DFT results

HSE06 on r2SCAN+rVV10 geometries gives polar orthorhombic HfO₂ (space group 29) with cation-site Er at 6.25% and compensating O vacancies on 1.56% of the O sublattice (stress-free, one quasi-random Hf30Er2O63 cell, uniform polarization reversal with the polar and spacer layers swapping roles) (remark: not checked against measurements; may be too low, as this method's own top may lie elsewhere; another path to the same state is lower) a ferroelectric switching barrier of 53.7 meV per formula unit.
HSE06 ΔSCF on r2SCAN+rVV10 geometries predicts that a Si atom (bonded to 4 Cl, and to O of the surface) of intact adsorbed SiCl4 on OH-terminated amorphous Al₂O₃ (7.2 OH nm⁻²) (coverage 0.90 per nm²) (remark: its lab check passed, but had no case like this; one small patch, and a learned potential made the glass; the surface is metastable, as it has a lower form; a bond of the surface opens) has a Si 2p3/2 core-level binding energy (CLBE, from the surface's pre-adsorption vacuum level, aligned to one measured peak) of 108.75 eV.